Simulation summary

Formula & Symmetry & Functional & Result \\
\hline
TlRb2CsCl4 & P2/m & r²SCAN+rVV10 & electron effective mass along b 0.51 m0; electron effective mass along an axis tilted 11 degrees from [101] 0.72 m0; electron effective mass along an axis tilted 12 degrees from [10−1] 1.4 m0 \\
Rb3TbEr2S6 & C2/m & r²SCAN+rVV10 & a-axis electron effective mass 0.48 m0; electron effective mass along b 0.48 m0; electron effective mass perpendicular to the ab plane 0.66 m0 \\
RbCrReO6 & C2 & r²SCAN+U & electron effective mass perpendicular to the bc plane 3.6 m0; electron effective mass along b 4.5 m0 \\
Se2F & P1 & r²SCAN+rVV10 & electron effective mass along an axis tilted 7 degrees from [011] 0.25 m0; effective electron mass at 13° to the a* axis 1.4 m0; electron effective mass along an axis tilted 12 degrees from [1−11] 5.7 m0 \\
CoVAs & Pnma & DFT-r2SCAN & electron effective mass along b 2.5 m0; electron effective mass along c 2.9 m0; a-axis electron effective mass 3.8 m0 \\
OsCl2F2 & Cmmm & r²SCAN+rVV10 & electron effective mass along b 3.1 m0; a-axis electron effective mass 4.8 m0; electron effective mass along c 14 m0 \\
Ta3LuO9 & Pnma & DFT-r2SCAN & electron effective mass along b 0.62 m0; electron effective mass along c 2.4 m0; a-axis electron effective mass 7.0 m0 \\
Sn2Rb2SbAs & P3m1 & r²SCAN+rVV10 & electron eff. mass (ab plane) 0.19 m0; electron effective mass along c 0.36 m0 \\